First-principles data

Calculations on C$_{10}$H$_{12}$N$_{2}$O$_{2}$ in P2$_{1}$ with HSE06 yield a calculated electronic band gap of 3.07 eV.
Calculations on LaAu$_{2}$Ge in P6$_{3}$/mmc with r²SCAN yield a calculated electronic band gap of 0.00 eV.
With r2SCAN+rVV10, we obtain for Rb$_{8}$CmO$_{6}$ in P$\bar{1}$ a calculated electronic band gap of 0.64 eV.
Calculations on Rb3CuMn2Br9 in P-3m1 with HSE06 yield a calculated electronic band gap of 0.00 eV.
With HSE06, we obtain for AgAl(SeO$_{4}$)$_{2}$ in P$\bar{3}$ a calculated electronic band gap of 4.48 eV.
Calculations on La2MgWO6 in P-1 with r2SCAN+U yield a calculated electronic band gap of 1.81 eV.
Calculations on Cs$_{2}$IF$_{7}$ in C2/c with r²SCAN yield a calculated electronic band gap of 4.08 eV.
With HSE06, we obtain for C$_{4}$H$_{16}$CoN$_{11}$O$_{3}$ in C2/c a calculated electronic band gap of 3.75 eV.